HISS predicts that the (11-20) surface of Cs3Cl2Br in P-3m1 (12.4 Å film) has an ionization energy of 6.46 eV. HSE06 gives a (110)-cut slab of Ca3Sr4 (~10 Å thick ({110} of the parent cubic lattice), outermost Ca replaced by Ba) a computed E_g of 0.00 eV. LDA predicts that Hg_Na in trigonal SnNa2F6 in P-31m (1/6 substitution) (remark: doubtful: it includes the strain energy of another functional's geometry) has a substitution energy E_sub of 5.13 eV. TM gives a neutral Cu vacancy in TiNi4Cu in F-43m (24-atom cell) a DOS near E_F (about ±0.4 eV) of 0.799 states/eV per atom. LDA gives tetragonal ordered Ge0.375Si0.625 in P-4m2 a computed widest band gap in the vicinity of the Fermi level of 0.478 eV and a computed energy of the lowest unoccupied state relative to the highest occupied state of 0.478 eV. PBEsol gives SnSiO4 in P63mc (remark: doubtful) a directionally averaged hole effective mass (harmonic mean) of 2.762 m₀. TM gives Ru5Pt3 in Cmm2 a DOS near E_F (about ±0.4 eV) of 1.218 states/eV per atom. r2SCAN predicts that RbK3Te2Br8I4 in Pm has a directionally averaged hole effective mass (harmonic mean) of 1.243 m₀ and a formation energy referenced to the C2/m phases of K2TeBr4I2 and Rb2TeBr4I2 of 1.012 meV atom⁻¹. PET-OMat-S (machine-learned potential) predicts that Hf_Zr⁰ in trigonal ZrHfSe2Te2 in P-3m1 (supercell size: 48 atoms, reference: pure elements) (remark: doubtful: it includes the strain energy of another functional's geometry) has a formation energy E_f of 0.10 eV. OFR2 gives V_H⁰ in orthorhombic LiH2AsOF6 in Imma (supercell size: 44 atoms, reference: pure elements) (remark: doubtful: it includes the strain energy of another functional's geometry) a formation energy E_f of 3.10 eV. r2SCAN predicts that a neutral Rh interstitial in BaRhBiO6 in P312 (27-atom cell) has a largest atomic shift in the host crystal of 0.358 Å. HSE06 gives the (110) surface of Ca5ZnIn4 in P4/mmm (10.7 Å film) (remark: doubtful: the cells may differ in a second way, such as a distortion that only some of them made, so their differences needn't come from the stated change) a DOS near E_F (about ±0.2 eV) of 0.435 states/eV per atom. N12 predicts that tetragonal BiAgOSe in P4/nmm has a conduction-band effective mass of 0.13 m₀. HSE06 gives the cubic ZnAuPdMg (110) surface in F-43m (thickness t = 11.1 Å) (remark: doubtful: it includes the strain energy of another functional's geometry) a γ_surf of 1.00 J/m^2. optB86b-vdW predicts that Bi substituting for Se in a sheet of Th2S2SeH2 (1 in 4) has a workfunction of 6.63 eV. PBEsol predicts that Mn_Co in orthorhombic CoRu3NbTi3 in Amm2 (1/4 substitution) has a DOS near E_F (about ±0.4 eV) of 0.600 states/eV per atom, a degree of spin polarisation around E_F of 13.35 %, a total magnetization of the cell of 3.808 Bohr magnetons and a maximum spin magnetic moment on a single atom of 1.201 Bohr magnetons. PBEsol gives Pb_As (site 4 of 6) in monoclinic BaAs2 in Pc (1/24 substitution) (remark: doubtful) a total magnetization of the cell of 0.291 Bohr magnetons and a maximum spin magnetic moment on a single atom of 0.032 Bohr magnetons. HISS gives the trigonal AlNiPdHf (10-10) surface in P-3m1 (thickness t = 10.8 Å) a computed E_g of 0.00 eV. r2SCAN gives N_i⁰ in tetragonal Cu2AuMg in P4/mmm (periodic cell with 32 atoms) a largest atomic shift in the host crystal of 0.084 Å. PET-OMat-S (machine-learned potential) predicts that orthorhombic ZnHgMgTe3 in Imm2 has a G_Hill of 15.12 GPa, a VRH-averaged elastic modulus E of 39.85 GPa, a Poisson's ratio ν_H in the Hill approximation of 0.318, an isotropic aggregate V_P of 3.194 km/s, an aggregate shear-wave velocity V_S of 1.650 km/s and a Debye temperature Θ_D from the average sound velocity of 170.5 K. r2SCAN gives a neutral Sc vacancy (site 1 of 2) in Sc4SnC2Se in P-6m2 (32-atom cell, from the pure elements) a formation energy E_f of 6.44 eV. r2SCAN predicts that P_Ga in wolframite-type TaGaO4 (1/4 substitution) has a lattice parameter a of 4.626 Å, a lattice constant b of 5.640 Å, a c-axis length of 5.067 Å, an avg. dopant–NN distance (6 neighbors) of 2.099 Å and a relative change in volume per atom of 3.927 %. BEEF-vdW predicts that WCoPt2 in I4/mmm has a DOS near E_F (about ±0.2 eV) of 1.238 states/eV per atom, a Fermi-surface average of v_F of 2.376 10⁵ m/s, a degree of spin polarisation around E_F of -47.61 % and a maximum spin magnetic moment on a single atom of 0.848 Bohr magnetons. r2SCAN gives rhombohedral Ta3SrBa3NaO12 in R-3m (remark: doubtful: the cell and its end members may not have kept one structure) a formation energy referenced to the Im-3m phases of NaBa4Ta3O12 and NaSr4Ta3O12 of 1.956 meV atom⁻¹.